First-principles data

When the initial uptake of tetrakis(ethylmethylamido)hafnium after the inhibitor bis(dimethylamino)dimethylsilane (100 Pa; a full layer wherever it stays) on clean W(110) compared with amorphous SiO2 with an OH density of 4.1 nm⁻² (P_prec = 10 Pa) is calculated with transition-state theory on rev-vdW-DF2//r2SCAN+rVV10 (no better than guessing on published processes) (remark: this method missed its lab check on sticking probabilities; first steps on ideal surfaces, not a film's selectivity; one patch of a glass that a learned potential made; the slab has a lower form; this approach missed its lab check on selectivity; uptake on SiO2 is rough; uptake on W(110) may be too high), the log10 of the uptake rate on W(110) over that on SiO2 (150 °C) is -6.2 and the log10 of the uptake rate on W(110) over that on SiO2 (250 °C) is -4.9.